Ca2SnSe3 (space group #71) | DFT-PBEsol | max. Γ phonon freq. (computed cell): 219.2 cm^-1
GeC7 (space group P-43m) | DFT-PBEsol | max. Γ phonon freq. (computed cell): 1204 cm^-1 | mixing energy relative to Ge and C in the Fd-3m structure: 690.6 meV atom⁻¹
ordered Ti2Mg0.5Cd0.5 (space group #65) | DFT-HSE06 | max. Γ phonon freq. (computed cell): 328.0 cm^-1 | excess enthalpy over a mechanical mixture of I4/mmm Ti2Mg and I4/mmm Ti2Cd: -26.98 meV atom⁻¹
AuCuInGaTeSe3 (space group #1) | DFT-r2SCAN (remark: doubtful: this method may have relaxed the cell to another structure than the given one) | max. Γ phonon freq. (computed cell): 240.7 cm^-1
AlCoRhNi (space group Pmmm) | HISS (remark: doubtful) | max. Γ phonon freq. (computed cell): 333.7 cm^-1
CuAgGa2Br8 (space group #5) | r2SCAN+D4 | max. Γ phonon freq. (computed cell): 276.9 cm^-1 | excess enthalpy over a mechanical mixture of I-4 CuGaBr4 and I-4 AgGaBr4: 2.873 meV atom⁻¹
Sb2SSe2 (space group C2/m) | DFT (LDA) | max. Γ phonon freq. (computed cell): 254.5 cm^-1
ordered Ge0.25Si0.75 (space group #12) | DFT-PBEsol | max. Γ phonon freq. (computed cell): 498.8 cm^-1